ZrTiSi2 (space group Pmc21) / SevenNet-0 (machine-learned potential) (remark: without LO-TO splitting) / top zone-centre optical mode 390 1/cm
CdCoO<sub>2</sub> (space group #166) / DFT (PBEsol) (remark: without LO-TO splitting) / top zone-centre optical mode 417 1/cm
AlAsBiIn (space group #160) / PET-OMAD-S (machine-learned potential) (remark: without LO-TO splitting) / top zone-centre optical mode 330 1/cm
AlMnNiPd (space group #99) / PET-OMat-S (machine-learned potential) (remark: without LO-TO splitting) / top zone-centre optical mode 305 1/cm
C<sub>2</sub>NbTa (space group #123) / DFT (PBEsol) (remark: without LO-TO splitting) / top zone-centre optical mode 623 1/cm
AlAuLaMg (space group #216) / DFT (PBE) (remark: without LO-TO splitting) / top zone-centre optical mode 216 1/cm
GeSSnTe (space group #160) / DFT (PBEsol) (remark: without LO-TO splitting) / top zone-centre optical mode 194 1/cm
Ge<sub>2</sub>Se<sub>2</sub>SnTe (space group #156) / DFT (PBE) (remark: without LO-TO splitting) / top zone-centre optical mode 179 1/cm
Si<sub>2</sub>TaTi (space group #71) / DFT (PBE) (remark: without LO-TO splitting) / top zone-centre optical mode 375 1/cm
AlCuTi<sub>2</sub> (space group #47) / DFT (PBE) (remark: without LO-TO splitting) / top zone-centre optical mode 332 1/cm
CoFeMnNi (space group #25) / MEAM (force field) (remark: without LO-TO splitting) / top zone-centre optical mode 266 1/cm
CuPtSn<sub>2</sub> (space group #164) / PET-OMAD-S (machine-learned potential) (remark: without LO-TO splitting) / top zone-centre optical mode 229 1/cm
MoN<sub>2</sub>W (space group #194) / PET-OMat-S (machine-learned potential) (remark: without LO-TO splitting) / top zone-centre optical mode 631 1/cm
MgO<sub>6</sub>Sn<sub>5</sub> (space group #25) / rVV10 (remark: without LO-TO splitting) / top zone-centre optical mode 578 1/cm
MnFeGe2 (space group P21) / SevenNet-l3i5 (machine-learned potential) (remark: without LO-TO splitting) / top zone-centre optical mode 275 1/cm
Si<sub>6</sub>Ta<sub>2</sub>V (space group #21) / PET-MAD-S 1.6 (machine-learned potential) (remark: without LO-TO splitting) / top zone-centre optical mode 424 1/cm